formula  case  method  remark  result
unsupported (010) nanosheet comprising 6 cationic layers of m-HfO2 (P21/c)  each surface carrying 1 added HCl per 26 Å²  r²SCAN+rVV10  not checked against measurements  mean Bader charge of the cations in cation layer 1, counted inward from the surface and averaged over the two faces 2.60 e; mean Bader charge of the cations in cation layer 2, counted inward from the surface and averaged over the two faces 2.65 e; mean Bader charge of the cations in cation layer 3, counted inward from the surface and averaged over the two faces 2.65 e
unsupported (100) nanosheet comprising 2 cationic layers of m-Hf0.5Zr0.5O2 (P21/c)  interleaved Hf and Zr atomic planes, adsorbate-free  r²SCAN+rVV10  not checked against measurements  mean Bader charge of the cations in cation layer 1, counted inward from the surface and averaged over the two faces 2.56 e
Pbcn ZrO2 (101) slab in vacuum (8 cation layers)  pristine surface, indexed using lattice parameters 5.0, 5.6 and 5.2 Å  r²SCAN+rVV10  not checked against measurements; the Pbcn crystal isn't quite a minimum; the film left that phase as it relaxed, and what it became depends on the search  mean Bader charge of the cations in cation layer 1, counted inward from the surface and averaged over the two faces 2.63 e; mean Bader charge of the cations in cation layer 2, counted inward from the surface and averaged over the two faces 2.64 e; mean Bader charge of the cations in cation layer 3, counted inward from the surface and averaged over the two faces 2.66 e; mean Bader charge of the cations in cation layer 4, counted inward from the surface and averaged over the two faces 2.66 e
free-standing wurtzite (P6_3mc) ZnO(0001) slab with 4 cation layers  adsorption of OH⁻ at the positive polar face and H⁺ at the opposite face, each at an areal density of 2 per 36 Å², 2×2 cell  r²SCAN+rVV10  not checked against measurements  mean Bader charge of the cations in cation layer 1 from the face the polarization points toward 1.29 e; mean Bader charge of the cations in cation layer 2 from the face the polarization points toward 1.27 e; mean Bader charge of the cations in cation layer 3 from the face the polarization points toward 1.27 e; mean Bader charge of the cations in cation layer 4 from the face the polarization points toward 1.26 e
freestanding (001)-oriented rutile TiO2 (P42/mnm) film 10 cation layers thick  after in-plane lattice relaxation, areas referred to the as-cut slab, bare surfaces  r²SCAN+rVV10  not checked against measurements  mean Bader charge of the cations in cation layer 1, counted inward from the surface and averaged over the two faces 2.22 e; mean Bader charge of the cations in cation layer 2, counted inward from the surface and averaged over the two faces 2.32 e; mean Bader charge of the cations in cation layer 3, counted inward from the surface and averaged over the two faces 2.33 e; mean Bader charge of the cations in cation layer 4, counted inward from the surface and averaged over the two faces 2.34 e; mean Bader charge of the cations in cation layer 5, counted inward from the surface and averaged over the two faces 2.34 e
free-standing (-201) nanosheet of β-Ga2O3 (C2/m) containing 6 layers of cations  Miller indices referred to a 12.2 × 3.0 × 5.8 Å cell, under +2% biaxial strain, clean surfaces  r²SCAN+rVV10  not checked against measurements  mean Bader charge of the cations in cation layer 1, counted inward from the surface and averaged over the two faces 1.93 e; mean Bader charge of the cations in cation layer 2, counted inward from the surface and averaged over the two faces 1.93 e; mean Bader charge of the cations in cation layer 3, counted inward from the surface and averaged over the two faces 1.94 e
freestanding (101)-oriented rutile GeO2 (P42/mnm) film 2 cation layers thick  before adsorption  r²SCAN+rVV10  not checked against measurements; the film left that phase as it relaxed, and what it became depends on the search  mean Bader charge of the cations in cation layer 1, counted inward from the surface and averaged over the two faces 2.48 e
substrate-free alpha-Al2O3 film (R-3c corundum) with (01-12) orientation and 8 layers of cations  4.8 × 4.8 × 13.0 Å cell setting, surface peroxide formed by adding 1 O per face per 24 Å² cell  r²SCAN+rVV10  not checked against measurements  mean Bader charge of the cations in cation layer 1, counted inward from the surface and averaged over the two faces 2.51 e; mean Bader charge of the cations in cation layer 2, counted inward from the surface and averaged over the two faces 2.51 e; mean Bader charge of the cations in cation layer 3, counted inward from the surface and averaged over the two faces 2.52 e; mean Bader charge of the cations in cation layer 4, counted inward from the surface and averaged over the two faces 2.52 e
freestanding (101)-oriented rutile SnO2 (P42/mnm) film 7 cation layers thick  before adsorption  r²SCAN+rVV10  not checked against measurements  mean Bader charge of the cations in cation layer 1, counted inward from the surface and averaged over the two faces 2.47 e; mean Bader charge of the cations in cation layer 2, counted inward from the surface and averaged over the two faces 2.60 e; mean Bader charge of the cations in cation layer 3, counted inward from the surface and averaged over the two faces 2.60 e; mean Bader charge of the cations in cation layer 4, counted inward from the surface and averaged over the two faces 2.60 e
free-standing (110) film of 3 cation layers cut from zinc blende (F-43m) GaN  pristine surface, indexed using lattice parameters 4.5, 4.5 and 4.5 Å  r²SCAN+rVV10  not checked against measurements  mean Bader charge of the cations in cation layer 1, counted inward from the surface and averaged over the two faces 1.50 e; mean Bader charge of the cations in cation layer 2, counted inward from the surface and averaged over the two faces 1.58 e